1. low-density amorphous InGaZnO4 (5.24 g/cm³), 24 Ga atoms, defect-free, melt-quenched sample 3: HSE06 on r2SCAN geometries (remark: such values missed their lab check; a learned potential made the glass) all-site mean magnitude of C_Q (eQV_zz/h) for ⁷¹Ga 17.4 MHz, average absolute nuclear quadrupole coupling constant (C_Q) of ⁷¹Ga for the 21 sites with 4-fold oxygen coordination 17.7 MHz, average absolute nuclear quadrupole coupling constant (C_Q) of ⁷¹Ga for the 3 sites with 5-fold oxygen coordination 15.2 MHz